First-principles data

- B4N3P (Cm, no. 8), under biaxial strain of +1.5% in the (001) plane, other dimensions fixed: GGA-PBEsol static k value 9.0
- Fe3Rh20B6 (Fm-3m, no. 225): GGA-PBE mean atomic volume 12.4 Å³/atom